Calculations on the reaction AlCl* + F* + SiCl4(g) → AlCl2* + SiFCl3(g) at a top Al atom (originally bonded to 3 F and 3 O) on fluorinated α-Al2O3(0001), with 10.2 F per nm² (in a rebuilt form of the surface, 1.37 nm² cell) with RPBE//r2SCAN+rVV10 (remark: not checked against measurements; a state may be metastable; the starting site has a lower form; the surface has many rebuilt forms, and lower ones may exist) yield a reaction energy of the ligand's uptake of 0.01 eV.
Calculations on a Se_{C} center in 4H-CSi (C_h site, net magnetic moment 1 μB when the charge is +1 and 0 μB when it is 0) with DD-r2SCAN (remark: such values missed their lab check) yield a PL FWHM (0 K, hole capture, initial charge 0) of 0.50 eV.
With PBEsol on HSE06 geometries, we obtain for the (Vac_{Al} + C_{N}) complex in w-AlN (charge -1, spin 1/2, about Cs symmetry, nucleus: Al with 4 N at 1.87 to 1.89 Å, 1.87 Å from the atom with the most spin, mean of 2 alike) (remark: this charge is never the stable one; the isotropic part lacks core polarization) an isotropic hyperfine parameter a for ²⁷Al of -21.9 MHz and a ²⁷Al anisotropic hyperfine constant b (A∥ = a + 2b) of 0.95 MHz.
Calculations on an O atom (in H2O; bonded to 2 H, and to Ir of the surface; donating an H bond to O) of reacted H2O2 (split into H2O (on Ir) and O (on Ir)) on bare Ir(111) surface (coverage 0.98 × 10¹⁴ cm⁻²) with PBEsol ΔSCF on r2SCAN+rVV10 geometries (remark: other products may be lower) yield an O 1s BE (vs. EF, one-point calibration to experiment) of 533.14 eV.
With ωB97M-V/SMD//B3LYP-D4 with no outer waters and a literature proton hydration energy, we obtain for the aqueous half-reaction [Co(H2O)6]³⁺ + e⁻ ⇌ [Co(H2O)6]²⁺ (remark: this method missed its lab check; the method's mean absolute error on like measurements is 0.49 V) a standard reduction potential E° versus the standard hydrogen electrode of 2.90 V.
With CCSD(T)//ωB97X-D3(BJ), we obtain for the gas-phase dissociative electron attachment e⁻ + SnMe(SiH3) → SnMe + SiH3⁻ (remark: not checked against measurements) a 0 K thermochemical threshold energy of 0.80 eV.
With PBEsol, we obtain for Ge [Fd-3m] an a-axis lattice constant of 5.675 Å.
With PBE0-D3(BJ)/SMD//B3LYP-D4 with no outer waters, we obtain for the aqueous equilibrium [Cu(H2O)6]²⁺ + C2H6O7P2²⁻ ⇌ [Cu(C2H6O7P2)(H2O)3] + 3 H2O (ligand, in any protonation state: 1-hydroxyethane-1,1-diphosphonate) (remark: the same calculation in ωB97M-V/SMD missed its lab check; the method's mean absolute error on like measurements is 8.8 log units) a log10 of the complex formation constant at 25 °C of 18.9.